When rhombohedral ordered PbS0.5Te0.5 (R3m) ((0001) plane strained biaxially by -0.5%) is calculated with r²SCAN, the lattice constant a is 4.401 Å, the lattice constant c is 86.94 Å, the density is 7.845 g/cm³, the mean distance to the nearest neighbour is 3.082 Å, the shortest distance from Te to its first shell of neighbours is 3.224 Å and the longest distance from Te to its first shell of neighbours is 3.232 Å.